First-principles data

1. AgCu5I6 in Pm, uniaxial [010] strain of +1.5%, laterally clamped: PBE+D3+SOC average electron effective mass 0.16 m_0
2. Pd6Ge2Si in P-62m, P-62m order with 42% unlike pairs: DFT-LDA (remark: doubtful: it includes the strain energy of another functional's geometry) E_f -0.59 eV/atom
3. ClNPbZn in P3m1: PBE+D3(BJ) E_f -0.20 eV/atom
4. Fe3Ni2Pd in C2/m, under biaxial strain of +2% in the (001) plane: WC magnetization M 1.64 μB per atom
5. Co2GeS2Se in P2_1, under biaxial strain of -1.2% in the (010) plane: GGA-PBEsol (remark: doubtful: the gap is so narrow that the bands may be crossed or inverted) calculated band gap 0.05 eV
6. RbMgBi in P4/nmm: GGA-PBEsol bulk modulus B0 20 GPa
7. Br4FeNa in P4/mmm: GGA-PBEsol E_f -0.73 eV/atom
8. WC-type molybdenum phosphide, +1.12% [1-100]/[11-20] shear strain: GGA-PBE electronic density of states near the Fermi level (within about 0.2 eV) 0.413 states/eV per atom, ⟨vF⟩ 5.939 10⁵ m/s, strain-induced change in total energy 0.619 meV/atom, shear stress τ 1.209 GPa
9. ilmenite-type zinc metasilicate: GGA-PBEsol lowest zone-centre optic mode frequency (negative when imaginary) 140.9 1/cm, one-third of the trace of the high-frequency dielectric tensor 3.853, zero-frequency electronic refractive index (directional average) 1.963, birefringence (ne − no) 0.030; vs expt.: ZnSiO3 (amorphous): refractive index 1.65 (at 589 nm)
10. SnGe3Se4, sheet, +1.6% biaxial strain in its plane: HSE06@PBE (remark: doubtful) ionization energy 4.90 eV
11. 4H-zinc(II) selenide in P6_3mc: GGA-PBE ρ 5.069 g cm⁻³, mean nearest-neighbour distance 2.485 Å, a 4.055 Å, unit-cell parameter c 13.28 Å, ⟨dNN⟩ (Se site, 4-fold coordination) 2.486 Å; vs expt.: ZnSe (F-43m): density 5.266 g/cm³
12. ordered Cd0.4Zn0.6S0.8Se0.2 in R3m: PET-OMat-S (machine-learned potential) arithmetic mean of the Voigt and Reuss shear moduli 22.62 GPa, Hill Young's modulus EH 60.05 GPa, elastic stiffness c11 87.20 GPa, elastic stiffness c12 41.93 GPa, elastic stiffness c13 37.65 GPa, elastic stiffness c33 114.9 GPa